With harmonic transition-state theory on RPBE//rev-vdW-DF2, we obtain for Cu(C2H5)* → Cu(C2H4)* + H* on Al/Cu-terminated θ-CuAl2(101) a log10(kf/s⁻¹) at 200 °C of 2.6, a log10(kf/s⁻¹) at 300 °C of 4.5, a log10(kf/s⁻¹) at 400 °C of 5.8 and a log₁₀(k_−1/s⁻¹), reverse step, per site with θ = 1 for each reacting adsorbate, T = 300 °C of 6.3. Calculations on splitting of chemisorbed AlH2I into adsorbed AlH2 and an iodine adatom on Al-terminated NiAl(100) with harmonic transition-state theory on optB88-vdW//rev-vdW-DF2 (remark: the same calculation in rev-vdW-DF2 missed its lab check on barriers) yield a log10(kf/s⁻¹) at 200 °C of 11.8, a log10(kf/s⁻¹) at 300 °C of 11.9, a log10(kf/s⁻¹) at 400 °C of 11.9, a log₁₀(k_−1/s⁻¹), reverse step, per site with θ = 1 for each reacting adsorbate, T = 300 °C of 8.2 and a reactive sticking coefficient at 300 °C (log10) of 0.0. With harmonic transition-state theory on RPBE//rev-vdW-DF2, we obtain for H loss from adsorbed CH3OH to give CH3O* and H* on Rh(111) after preadsorption of 1.9 C5H5 per nm² (simulation cell of 1.57 nm² in the surface plane) a log10(kf/s⁻¹) at 200 °C of 3.5, a log10(kf/s⁻¹) at 300 °C of 4.9, a log10(kf/s⁻¹) at 400 °C of 5.9 and a log₁₀(k_−1/s⁻¹), reverse step, per site with θ = 1 for each reacting adsorbate, T = 300 °C of 7.7. Calculations on the elementary step CH3NHC* → CH2NHC* + H* at the Co/Si-terminated (110) surface of CoSi2 with harmonic transition-state theory on r2SCAN+rVV10//rev-vdW-DF2 (remark: the same calculation in rev-vdW-DF2 missed its lab check on barriers) yield a log10(kf/s⁻¹) at 200 °C of -0.4, a log10(kf/s⁻¹) at 300 °C of 1.8, a log10(kf/s⁻¹) at 400 °C of 3.3 and a log₁₀(k_−1/s⁻¹), reverse step, per site with θ = 1 for each reacting adsorbate, T = 300 °C of 3.4. With harmonic transition-state theory on RPBE//rev-vdW-DF2, we obtain for the reaction Ir(cod)(Cp)* → Ir(Cp)* + cod* on Ir(211) precovered with 7.7 NH per nm² (1.82 nm² cell, cod: 1,5-cyclooctadiene) (remark: an adsorbate's ring lies on the surface, and has nearly left its metal; DFT didn't follow the whole path; may be too fast, as any rise to the separated fragments isn't counted; the reactant is unbound in this method, so this means little) a log10(kf/s⁻¹) at 200 °C of 13.0, a log10(kf/s⁻¹) at 300 °C of 13.1 and a log10(kf/s⁻¹) at 400 °C of 13.1. With harmonic transition-state theory on RPBE//rev-vdW-DF2, we obtain for scission of surface-bound CH3C into surface-bound CH3 and a carbon adatom on the Al termination of Ni2Al3(10-11) a log10(kf/s⁻¹) at 200 °C of -5.3, a log10(kf/s⁻¹) at 300 °C of -2.1, a log10(kf/s⁻¹) at 400 °C of 0.2 and a log₁₀(k_−1/s⁻¹), reverse step, per site with θ = 1 for each reacting adsorbate, T = 300 °C of -3.1. Calculations on the reaction CH3C(CH2)CH3* → CH3C(CH2)CH2* + H* on Al/Ru-terminated RuAl(110) with harmonic transition-state theory on RPBE//rev-vdW-DF2 yield a log10(kf/s⁻¹) at 200 °C of 9.3, a log10(kf/s⁻¹) at 300 °C of 9.9, a log10(kf/s⁻¹) at 400 °C of 10.4, a log₁₀(k_−1/s⁻¹), reverse step, per site with θ = 1 for each reacting adsorbate, T = 300 °C of 6.1 and a reactive sticking coefficient at 300 °C (log10) of -6.2. Calculations on the reaction Mo((CH3)3CN)2(N(CH3)2)2* → Mo((CH3)3CN)(N(CH3)2)2* + (CH3)3CN* on Mo(321) precovered with 3.0 N(CH3)2 per nm² (simulation cell of 1.67 nm² in the surface plane) with harmonic transition-state theory on optB88-vdW//rev-vdW-DF2 (remark: the same calculation in rev-vdW-DF2 missed its lab check on clean surfaces' barriers; the program warned about an electronic state; an adsorbed state may be short-lived; the saddle has no imaginary mode on a rigid slab; may be too fast, as any rise to the separated fragments isn't counted) yield a log10(kf/s⁻¹) at 200 °C of -12.4, a log10(kf/s⁻¹) at 300 °C of -9.4 and a log10(kf/s⁻¹) at 400 °C of -7.3.